Relaxed structures from a DFT study of Al on Ga's site at the Ga core of the 90° Shockley partial in GaAs (F-43m)

They can include metastable forms and reference structures, such as a clean host or a free molecule. Learned potentials proposed many of the starting structures, and made any amorphous part.

The defect in the dipole's cell (AlAs288Ga287, charge -2), relaxed in r2SCAN:
576
Lattice="19.6274 -19.6999 0.0151 21.968 19.6999 -0.0305 0 0 16.0337" pbc="T T T"
Ga 22.719 -15.994 0.011
As 15.674 -13.535 0.008
As 22.622 -13.536 0.01
Ga 17.994 -12.713 0.012
As 10.974 -10.265 0.018
As 17.966 -10.252 0.011
As 24.879 -10.231 0.005
Ga 20.286 -9.435 0.01
As 20.321 -6.978 0.013
As 27.203 -6.982 0.008
Ga 22.638 -6.15 0.01
Ga 29.506 -6.183 0.022
Ga 8.595 -6.118 0.016
Ga 15.699 -6.144 0.004
As 8.502 -3.66 0.016
As 15.827 -3.687 0.002
As 22.752 -3.697 0.016
As 29.551 -3.741 0.021
Ga 3.812 -2.864 0.013
Ga 18.189 -2.872 0.009
Ga 25.068 -2.858 0.003
As 18.527 -0.428 0.009
As 25.379 -0.416 0.003
Ga 1.12 0.416 0.024
Ga 20.849 0.418 -0.003
As 28.132 2.819 0.001
As 35.438 2.817 -0.002
As 21.14 2.867 0.006
As 14.357 3.002 -0.003
Ga 30.542 3.568 0.049
Ga 16.641 3.748 0.006
Ga 23.476 3.699 0.005
Ga 37.742 3.705 -0.017
As 30.589 6.074 0.017
As 16.712 6.182 0.007
As 23.583 6.158 0.004
Ga 32.922 6.937 -0.011
Ga 19.006 6.99 0.001
Ga 25.914 6.975 0.007
As 12.132 9.422 -0.015
As 19.024 9.436 -0.001
As 25.946 9.437 -0.001
Ga 14.431 10.214 0.019
Ga 21.322 10.263 -0.007
Ga 28.274 10.257 0.005
As 14.406 12.648 0.048
As 21.283 12.717 -0.015
As 28.247 12.724 -0.009
Ga 16.689 13.47 -0.015
Ga 23.584 13.543 -0.015
As 23.478 15.998 -0.025
Ga 18.853 16.796 -0.021
As 3.459 -0.413 0.08
Ga 7.903 0.401 0.052
Ga 31.861 -3.026 0.17
Ga 13.885 0.619 0.279
As 32.375 -0.635 0.63
Ga 11.645 0.611 1.32
As 34.682 -0.611 1.713
Ga 12.176 -6.054 1.945
As 12.24 -3.57 1.858
As 28.706 -0.454 1.949
As 10.967 2.934 1.902
As 16.981 -16.818 2.007
Ga 19.282 -15.986 2.015
As 19.168 -13.532 2.013
As 26.044 -13.502 1.992
Ga 14.46 -12.754 2.013
Ga 21.473 -12.713 2.012
As 14.46 -10.268 2.009
As 21.438 -10.258 2.012
As 28.305 -10.252 1.994
Ga 30.616 -9.499 2.004
Ga 9.814 -9.395 2.025
Ga 16.795 -9.438 2.017
Ga 23.741 -9.427 2.012
As 30.606 -7.077 2.009
As 16.835 -6.969 2.024
As 23.769 -6.977 2.013
As 9.827 -6.9 2.015
Ga 19.173 -6.156 2.019
Ga 26.075 -6.161 2.008
As 5.028 -3.668 2.025
As 19.296 -3.696 2.029
As 26.162 -3.71 2.008
Ga 35.1 -3.021 1.984
Ga 21.633 -2.861 2.018
Ga 28.47 -2.911 2.018
Ga 14.683 -2.811 1.986
As 21.92 -0.41 2.025
Ga 17.498 0.406 2.041
Ga 24.258 0.429 1.991
Ga 39.305 0.431 1.979
As 4.236 2.874 2.001
As 17.715 2.863 2.01
As 24.619 2.874 2.012
Ga 34.136 3.557 1.992
Ga 20.019 3.694 2.013
Ga 26.999 3.671 2.009
Ga 6.489 3.758 1.963
Ga 13.21 3.823 1.975
As 27.079 6.142 2.012
As 34.09 6.065 1.988
As 13.269 6.242 2.004
As 20.128 6.151 2.007
Ga 29.433 6.932 2.026
Ga 8.702 7.019 1.951
Ga 15.576 6.983 2.01
Ga 22.438 6.984 2.007
As 15.583 9.417 2.017
As 22.473 9.443 2.001
As 29.461 9.425 2.008
Ga 17.873 10.239 2.005
Ga 24.788 10.272 2.002
As 17.836 12.684 1.998
As 24.763 12.733 1.994
Ga 20.12 13.521 1.992
Ga 27.081 13.57 1.998
As 20.015 15.972 1.979
Ga 22.292 16.814 1.979
As 21.985 19.272 1.991
Ga 32.895 -6.3 2.097
Ga 7.348 -2.79 2.064
As 15.207 -0.401 2.068
Ga 4.654 0.425 2.068
As 31.687 2.749 2.102
As 32.855 -3.876 2.197
As 7.038 -0.335 2.203
Ga 30.981 0.365 2.37
As 11.756 -0.361 3.645
Ga 35.7 0.402 3.833
Ga 11.19 -2.751 3.919
As 38.092 -0.43 3.902
Ga 27.642 0.39 3.944
Ga 9.854 3.807 3.931
As 9.844 6.237 3.947
As 20.438 -16.823 4.019
Ga 22.728 -15.993 4.023
As 15.671 -13.547 4.012
As 22.616 -13.542 4.018
Ga 17.993 -12.722 4.015
Ga 24.907 -12.717 4.012
As 10.977 -10.266 4.023
As 17.968 -10.261 4.016
As 24.864 -10.272 4.014
Ga 27.16 -9.47 4.004
Ga 13.3 -9.393 4.006
Ga 20.287 -9.441 4.016
As 20.326 -6.984 4.018
As 27.157 -7.04 4.012
As 13.321 -6.902 3.986
Ga 29.468 -6.326 4.013
Ga 22.64 -6.152 4.016
Ga 15.677 -6.112 4.027
Ga 8.673 -6.002 4.026
As 29.45 -3.915 4.005
As 36.238 -3.766 4.006
As 22.757 -3.698 4.017
As 15.772 -3.646 4.039
As 8.7 -3.493 4.032
Ga 3.789 -2.877 4.019
Ga 18.155 -2.853 4.032
Ga 25.074 -2.872 4.011
As 3.454 -0.421 4.022
As 25.33 -0.419 4.008
Ga 1.138 0.422 4.002
As 28.138 2.824 4.036
As 35.411 2.848 3.977
As 14.282 2.871 3.964
As 21.146 2.871 4.02
As 7.571 3.001 3.993
Ga 16.581 3.677 4.008
Ga 23.479 3.706 4.014
Ga 37.745 3.692 3.971
As 16.683 6.13 4.011
As 23.592 6.168 4.011
Ga 32.933 6.937 4.001
Ga 12.136 7.021 4.008
Ga 18.983 6.957 4.011
Ga 25.924 6.992 4.009
As 12.129 9.446 4.012
As 19.013 9.41 4.005
As 25.968 9.462 4.004
Ga 14.442 10.19 4.029
Ga 21.311 10.248 4.006
Ga 28.301 10.301 4.003
As 21.276 12.703 3.997
As 28.307 12.786 3.996
Ga 16.69 13.486 4.005
Ga 23.575 13.531 3.995
As 23.463 15.986 3.986
Ga 18.853 16.817 3.969
As 18.5 -0.409 4.097
Ga 14.054 0.396 4.057
Ga 20.84 0.42 4.056
Ga 30.566 3.595 4.105
As 30.59 6.089 4.057
As 14.428 12.615 4.057
Ga 31.669 -3.051 4.198
Ga 8.073 0.613 4.291
As 31.142 -0.646 4.694
Ga 10.308 0.603 5.336
As 28.872 -0.615 5.8
As 34.807 -0.48 5.878
Ga 39.244 0.414 5.929
As 10.938 2.927 5.912
As 16.953 -16.828 6.012
Ga 19.264 -16 6.02
As 19.156 -13.542 6.023
As 26.042 -13.5 6.03
Ga 14.502 -12.709 6.018
Ga 21.464 -12.722 6.024
As 21.43 -10.266 6.023
As 28.308 -10.255 6.008
As 14.482 -10.238 6.007
Ga 30.611 -9.476 6.034
Ga 9.816 -9.396 6.027
Ga 16.813 -9.426 6.019
Ga 23.732 -9.438 6.017
As 30.603 -7.05 6.041
As 16.853 -6.966 6.016
As 23.757 -6.989 6.022
As 9.827 -6.902 6.029
Ga 19.188 -6.153 6.022
Ga 26.064 -6.193 6.021
Ga 12.173 -6.054 6.011
As 5.003 -3.699 6.015
As 19.317 -3.698 6.022
As 26.129 -3.748 6.024
As 12.227 -3.566 6.012
Ga 28.434 -3.019 5.998
Ga 21.655 -2.864 6.027
Ga 35.079 -2.943 5.992
Ga 7.307 -2.81 6.016
As 21.978 -0.417 6.039
Ga 24.3 0.434 6.031
As 4.231 2.879 6.017
As 17.692 2.862 6.023
As 24.616 2.882 6.023
Ga 13.229 3.718 5.978
Ga 20.011 3.685 6.02
Ga 26.978 3.693 6.014
Ga 34.227 3.677 6.022
Ga 6.495 3.76 6.024
As 20.122 6.145 6.018
As 34.15 6.146 6.003
As 13.254 6.166 5.998
As 27.075 6.159 6.018
Ga 15.558 6.949 6.015
Ga 8.706 7.009 5.969
Ga 22.435 6.975 6.015
Ga 29.419 6.972 6.034
As 15.581 9.385 6.025
As 22.469 9.434 6.01
As 29.454 9.451 6.015
Ga 17.87 10.222 6.008
Ga 24.785 10.257 6.008
As 17.842 12.668 5.999
As 24.753 12.716 6
Ga 20.118 13.529 5.996
Ga 27.068 13.546 5.996
As 20.01 15.986 5.98
Ga 22.289 16.826 5.986
As 21.977 19.286 5.965
Ga 32.904 -6.297 6.066
As 32.872 -3.871 6.121
Ga 14.638 -2.782 6.067
As 6.755 -0.4 6.095
Ga 4.476 0.416 6.058
Ga 17.318 0.417 6.094
As 31.903 2.813 6.112
As 14.925 -0.332 6.211
Ga 32.563 0.419 6.347
As 10.196 -0.387 7.644
Ga 10.813 -2.775 7.918
Ga 35.906 0.362 7.882
Ga 9.868 3.777 7.932
As 20.425 -16.825 8.028
Ga 22.716 -15.995 8.03
As 15.674 -13.539 8.026
As 22.62 -13.537 8.028
Ga 17.994 -12.714 8.03
Ga 24.902 -12.674 8.022
As 10.98 -10.254 8.035
As 17.968 -10.252 8.029
As 24.877 -10.231 8.023
Ga 13.312 -9.419 8.016
Ga 20.288 -9.433 8.029
Ga 27.181 -9.427 8.013
As 20.327 -6.975 8.032
As 27.202 -6.983 8.027
As 13.355 -6.944 7.994
Ga 29.508 -6.192 8.044
Ga 8.595 -6.117 8.034
Ga 15.704 -6.14 8.024
Ga 22.646 -6.147 8.032
As 36.231 -3.788 7.985
As 8.502 -3.659 8.036
As 15.833 -3.684 8.021
As 22.771 -3.689 8.034
As 29.56 -3.743 8.037
Ga 3.81 -2.864 8.03
Ga 18.195 -2.869 8.032
Ga 25.097 -2.861 8.035
As 18.541 -0.425 8.034
As 25.503 -0.418 7.969
As 38.222 -0.438 7.966
Ga 1.108 0.415 8.036
Ga 20.869 0.417 8.033
Ga 27.901 0.412 7.968
As 35.434 2.812 8.006
As 7.625 2.882 8.004
As 21.143 2.868 8.028
As 28.185 2.857 7.993
As 14.357 3.003 8.015
Ga 23.479 3.7 8.03
Ga 37.74 3.698 8.002
Ga 16.64 3.751 8.026
As 30.598 6.111 8.027
As 9.837 6.211 7.969
As 16.71 6.185 8.027
As 23.584 6.158 8.024
Ga 12.134 6.99 8
Ga 19.003 6.993 8.02
Ga 25.917 6.97 8.027
Ga 32.938 6.952 8.012
As 12.128 9.421 8.014
As 19.023 9.439 8.019
As 25.948 9.434 8.018
Ga 14.437 10.185 8.025
Ga 21.32 10.266 8.012
Ga 28.273 10.259 8.024
As 14.42 12.61 8.044
As 21.281 12.72 8.004
As 28.247 12.725 8.009
Ga 16.689 13.471 7.995
Ga 23.583 13.545 8.003
As 23.475 15.999 7.992
Ga 18.85 16.8 7.986
As 3.449 -0.414 8.093
Ga 7.905 0.4 8.079
Ga 30.59 3.625 8.071
Ga 31.879 -3.028 8.174
Ga 13.886 0.621 8.295
As 32.405 -0.633 8.562
Ga 11.642 0.616 9.32
As 34.696 -0.613 9.762
As 12.239 -3.569 9.873
As 10.966 2.935 9.917
As 16.971 -16.823 10.028
Ga 19.273 -15.989 10.034
As 19.166 -13.534 10.032
As 26.043 -13.5 10.011
Ga 14.461 -12.754 10.032
Ga 21.472 -12.712 10.031
As 14.464 -10.267 10.027
As 21.442 -10.256 10.031
As 28.302 -10.249 10.015
Ga 30.606 -9.483 10.03
Ga 9.816 -9.394 10.046
Ga 16.798 -9.435 10.035
Ga 23.744 -9.422 10.032
As 30.598 -7.058 10.044
As 16.842 -6.966 10.042
As 23.779 -6.971 10.034
As 9.828 -6.899 10.034
Ga 19.181 -6.151 10.039
Ga 26.086 -6.15 10.032
Ga 12.177 -6.052 9.963
As 5.024 -3.669 10.043
As 19.314 -3.691 10.047
As 26.191 -3.698 10.039
Ga 35.092 -3.029 10.001
Ga 21.658 -2.855 10.041
Ga 14.683 -2.81 10.003
As 28.785 -0.451 10.045
As 21.998 -0.41 10.032
Ga 24.377 0.415 10.014
Ga 39.276 0.421 9.991
As 4.235 2.875 10.018
As 17.716 2.867 10.029
As 24.644 2.869 10.023
Ga 34.129 3.549 10.011
Ga 20.021 3.697 10.032
Ga 27.022 3.653 10.041
Ga 6.488 3.76 9.984
Ga 13.209 3.824 9.993
As 27.091 6.131 10.024
As 34.097 6.061 10.006
As 13.268 6.243 10.024
As 20.128 6.154 10.025
Ga 29.439 6.937 10.05
Ga 8.7 7.02 9.97
Ga 15.575 6.986 10.031
Ga 22.438 6.985 10.026
As 15.581 9.419 10.039
As 22.472 9.444 10.019
As 29.462 9.429 10.026
Ga 17.869 10.246 10.022
Ga 24.787 10.271 10.019
As 17.829 12.692 10.016
As 24.761 12.732 10.011
Ga 20.113 13.526 10.008
Ga 27.078 13.569 10.016
As 20.005 15.977 9.994
Ga 22.282 16.816 9.994
As 21.966 19.273 9.998
Ga 32.906 -6.343 10.077
Ga 28.508 -2.902 10.056
Ga 7.342 -2.788 10.081
As 15.21 -0.4 10.08
Ga 4.646 0.425 10.082
Ga 17.499 0.41 10.057
As 31.689 2.771 10.098
As 32.877 -3.948 10.162
As 7.025 -0.335 10.221
Ga 31.063 0.367 10.315
As 11.756 -0.359 11.649
Ga 11.188 -2.751 11.933
As 38.105 -0.429 11.942
Ga 35.688 0.363 11.898
Ga 9.844 3.803 11.944
As 20.436 -16.822 12.035
Ga 22.727 -15.99 12.04
As 15.666 -13.557 12.031
As 22.621 -13.537 12.035
Ga 17.987 -12.725 12.034
Ga 24.912 -12.705 12.03
As 10.98 -10.27 12.041
As 17.969 -10.264 12.034
As 24.877 -10.255 12.033
Ga 13.3 -9.394 12.023
Ga 20.289 -9.439 12.035
Ga 27.172 -9.437 12.024
As 20.334 -6.982 12.036
As 27.186 -7 12.037
As 13.322 -6.902 12.002
Ga 29.486 -6.213 12.046
Ga 15.678 -6.112 12.042
Ga 22.65 -6.144 12.038
Ga 8.672 -6.001 12.043
As 36.23 -3.755 12.034
As 22.782 -3.691 12.038
As 8.697 -3.492 12.049
Ga 3.783 -2.875 12.035
Ga 18.16 -2.851 12.043
As 3.446 -0.42 12.036
As 25.435 -0.416 12.047
Ga 1.127 0.42 12.013
As 35.389 2.821 12.002
As 14.282 2.87 11.98
As 21.155 2.869 12.03
As 7.567 2.987 12.007
Ga 16.579 3.682 12.025
Ga 23.493 3.696 12.03
Ga 37.719 3.677 11.993
As 16.682 6.137 12.032
As 9.845 6.236 11.964
As 23.597 6.161 12.023
Ga 32.935 6.93 12.021
Ga 12.135 7.028 12.024
Ga 18.982 6.962 12.027
Ga 25.93 6.983 12.023
As 19.01 9.414 12.022
As 12.128 9.453 12.029
As 25.97 9.456 12.018
Ga 21.308 10.251 12.022
Ga 28.302 10.298 12.023
As 21.271 12.706 12.013
As 28.306 12.784 12.014
Ga 16.681 13.499 12.024
Ga 23.571 13.533 12.011
As 23.456 15.987 12.001
Ga 18.848 16.824 11.99
As 29.507 -3.788 12.076
As 15.776 -3.644 12.053
Ga 31.775 -2.982 12.134
Ga 25.106 -2.857 12.053
As 32.281 -0.646 12.084
As 18.515 -0.408 12.101
Ga 14.056 0.394 12.066
Ga 20.866 0.416 12.051
As 28.155 2.82 12.065
Ga 30.562 3.587 12.121
As 30.596 6.085 12.074
Ga 14.44 10.205 12.052
As 14.419 12.627 12.077
Ga 27.806 0.354 12.16
Ga 8.114 0.593 12.29
Al 10.369 0.603 13.385
As 10.941 2.937 13.932
As 16.95 -16.831 14.031
Ga 19.26 -16 14.037
As 19.159 -13.541 14.04
As 26.045 -13.498 14.045
Ga 14.487 -12.724 14.033
Ga 21.467 -12.718 14.04
As 21.437 -10.26 14.04
As 14.476 -10.249 14.023
As 28.312 -10.247 14.024
Ga 30.61 -9.455 14.045
Ga 9.815 -9.399 14.044
Ga 16.807 -9.432 14.034
Ga 23.739 -9.423 14.034
As 16.85 -6.97 14.031
As 23.775 -6.973 14.042
As 9.826 -6.905 14.044
Ga 19.185 -6.155 14.036
Ga 12.172 -6.056 14.026
Ga 26.082 -6.149 14.041
As 5.001 -3.698 14.03
As 19.314 -3.701 14.034
As 12.226 -3.568 14.025
Ga 21.653 -2.866 14.036
Ga 35.088 -2.908 14.031
Ga 7.304 -2.804 14.032
As 34.825 -0.461 13.999
As 21.974 -0.419 14.043
Ga 24.298 0.423 14.03
Ga 39.263 0.41 13.953
As 4.233 2.88 14.032
As 17.694 2.862 14.035
As 24.623 2.875 14.039
Ga 34.189 3.631 14.042
Ga 13.234 3.725 13.993
Ga 20.014 3.683 14.03
Ga 26.988 3.694 14.043
Ga 6.497 3.76 14.032
As 20.124 6.144 14.03
As 34.136 6.114 14.024
As 13.257 6.171 14.011
As 27.075 6.159 14.036
Ga 8.708 7.015 13.983
Ga 15.557 6.962 14.036
Ga 22.437 6.972 14.027
As 22.47 9.432 14.023
As 29.456 9.443 14.034
Ga 17.868 10.227 14.025
Ga 24.785 10.256 14.021
As 17.836 12.672 14.016
As 24.752 12.716 14.013
Ga 20.114 13.531 14.015
Ga 27.067 13.547 14.011
As 20.006 15.986 13.999
Ga 22.286 16.826 14.005
As 21.991 19.286 13.991
As 30.607 -7.027 14.054
Ga 32.903 -6.255 14.092
As 32.872 -3.834 14.135
As 26.191 -3.706 14.057
Ga 14.638 -2.783 14.08
Ga 28.474 -2.8 14.059
As 29.083 -0.457 14.066
As 6.757 -0.393 14.1
Ga 4.476 0.415 14.073
Ga 17.32 0.417 14.098
As 31.856 2.761 14.127
Ga 29.423 6.959 14.054
As 15.576 9.401 14.051
As 14.925 -0.332 14.221
Ga 32.393 0.32 14.282
As 10.202 -0.392 15.672
Ga 10.814 -2.783 15.935
Ga 27.74 0.357 15.889
Ga 35.968 0.386 15.922
As 20.429 -16.825 16.043
Ga 24.904 -12.673 16.036
Ga 13.306 -9.426 16.03
Ga 27.182 -9.425 16.027
As 13.35 -6.949 16.009
As 36.234 -3.795 16.01
As 38.261 -0.439 16.005
As 7.627 2.884 16.017
Ga 9.869 3.781 15.953
As 9.84 6.214 15.983
Ga 12.138 6.992 16.012
